[r²SCAN+rVV10] bare Ir(111), surface Ir atom (bonded to 9 Ir, and to 2 C of the adsorbate; 0.2 Å above the adsorbate-free surface's top heavy atom; one of 2 alike) beside intact adsorbed pyrrole, coverage 0.98 per nm²: min. Ir-Ir bond distance = 2.70 Å, max. Ir-Ir bond distance = 2.86 Å, minimum Ir–C bond distance to the adsorbed species = 2.11 Å, length of the longest iridium–carbon bond to the adsorbed species = 2.17 Å